LAK on r2SCAN geometries predicts that a Ga atom (bonded to 4 O at 1.80 to 1.92 Å) in Ga-Zn-O in the amorphous phase (Ga:Zn at. ratio 2:1) (pristine structure from quench run 6) (remark: such values missed their lab check; a learned potential made the glass) has a NQCC C_Q for Ga-71 of -23.3 MHz.
HSE06 on r2SCAN geometries gives a Ga atom (bonded to 4 O; 3.58 Å from the defect) at an O vacancy (charge +2; the missing O was bonded to 3 Ga; nearest metals Ga at 2.1 Å, Ga at 2.2 Å, Ga at 3.0 Å, Ga at 3.1 Å and Ga at 3.3 Å) in a-Ga<sub>2</sub>O<sub>3</sub> (remark: such values missed their lab check; a learned potential made the glass) a NQCC C_Q for Ga-71 of 20.2 MHz.